## tetragonal NaLiS (No. 129)
WC results
remark: doubtful
hole mass (harmonic mean over directions): 0.757 m_e